First-principles data

HfZr2Ti2N5 (R-3m), +1% uniaxial strain along [0001]; GGA-PBEsol; density of states within about 0.2 eV of the Fermi level: 0.357 states/eV per atom; energy relative to the unstrained cell: 1.104 meV/atom; uniaxial stress, positive in tension: 3.554 GPa
cubic double perovskite strontium chromium rhenium oxide; PW91 (remark: doubtful); density of states within about 0.2 eV of the Fermi level: 0.255 states/eV per atom; spin polarisation near the Fermi level: -99.99 %; largest spin moment on one atom: 2.325 μB